DFT results

formula & symmetry & theory & remark & result \\
\hline
triclinic Ag₂AlGaS₃Te & P1, #1 & DFT (PBEsol) & - & heat of formation -0.53 eV atom⁻¹ \\
rhombohedral RbRhO₂ & R3̄m, #166 & DFT-LDA & doubtful & m_e* 0.97 m0 \\